Calculated properties

We ran r2SCAN meta-GGA on the Ru_Mo–F_Mo pair (with F off-center) in Mo (Im-3m) (108-site supercell, 2.66 Å apart, on lattice sites 2.73 Å apart, sharing 1 host neighbour, F beside 4 Mo) and found that its relaxation volume change ΔV_rel on pairing is 0.4 Å³, its largest displacement among the host lattice atoms is 0.09 Å, its q_Bader(Ru) is -0.74 e, its minimum Ru-Mo distance is 2.56 Å, its distance of the ruthenium atom from its nominal lattice position is 0.20 Å and its q_Bader(F) is -0.78 e.
We ran r2SCAN meta-GGA on the C-Cl pair (interstitial C and Cl off-centre on a vacant Ru site) in Ru (P63/mmc) (96-site supercell, 4.78 Å apart, sharing no host neighbours, C beside 6 Ru, Cl beside 3 Ru) and found that its relaxation volume change ΔV_rel on pairing is -0.7 Å³, its largest displacement among the host lattice atoms is 0.18 Å, its q_Bader(C) is -0.81 e, its minimum C-Ru distance is 1.94 Å, its q_Bader(Cl) is -0.48 e and its minimum Cl-Ru distance is 2.30 Å.